Calculated properties

Si(001)-(2×1):H surface, apart from the reacting sites, reaction Si3H8(g) → Si2H5* + SiH3* (dissociative adsorption) at the two atoms of one dimer (bare Si and bare Si), surface cell area 2.36 nm² by transition-state theory on rev-vdW-DF2//r2SCAN+rVV10 (remark: r2SCAN+rVV10 missed its lab check on barriers; a lower path may exist) -> log₁₀ of the rate of crossing the barrier from the gas, per free site, in s⁻¹, at p = 1 Torr and T = 400 °C 0.2, log₁₀ of the rate of crossing the barrier from the gas, per free site, in s⁻¹, at p = 1 Torr and T = 600 °C 0.4, log₁₀ of the rate of crossing the barrier from the gas, per free site, in s⁻¹, at p = 1 Torr and T = 800 °C 0.5, log₁₀ of the rate of crossing the barrier from the gas, per free site, in s⁻¹, at p = 1 Torr and T = 1000 °C 0.6, log10 of the rate constant in s⁻¹ from the adsorbed state at 400 °C 8.8, log10 of the rate constant in s⁻¹ from the adsorbed state at 600 °C 9.8